{"compound": "β-SiC", "system": "interstitial carbon, 3C, q = 0, S = 1, approx. D_2d", "method": "DD-PBE0 on HSE06 geometries", "remark": "such values missed their lab check; not corrected for spin contamination", "zero-field splitting D (spin-spin part only) [MHz]": 2308, "size of the zero-field splitting E (spin-spin part only) [MHz]": 0.00}